[DFT (r2SCAN)] Na2TlIn6 (space group R-3m): perceptual lightness L* = 90, CIELAB a* (+ red, − green) = 2, CIELAB yellow-blue coordinate b* = 2, metric chroma C*ab = 3
[DFT (r2SCAN)] Y6SeS5 (space group C2/m): perceptual lightness L* = 87, CIELAB a* (+ red, − green) = -3, CIELAB yellow-blue coordinate b* = 29, metric chroma C*ab = 30